The reaction O-[C3H9Si]* + Ru(EtCp)(dmpd) → O-Ru(EtCp)* + [C3H9Si]dmpd (Ru(EtCp)(dmpd) = (2,4-dimethylpentadienyl)(ethylcyclopentadienyl)ruthenium) at a full inhibitor layer of (dimethylamino)trimethylsilane (bound by SiMe3(NMe2) + H* → SiC3H9* + C2H7N; 0.7 per nm²) on methylated amorphous SiO2 (a model of SiOCH), with 2.8 Si-CH3 and 1.4 OH per nm² (1.45 nm² cell) was studied in r²SCAN+rVV10 (remark: one patch of a glass that a learned potential made; the slab may have a lower form), where its reacting Si···C separation at the transition state equals 2.32 Å, its reacting Ru···O separation at the transition state equals 2.53 Å, its reacting Si···O separation at the transition state equals 1.86 Å, its rTS(Ru–C), shortest of 5 reacting contacts equals 2.15 Å and its longest of 5 reacting Ru–C distances in the TS geometry equals 3.40 Å.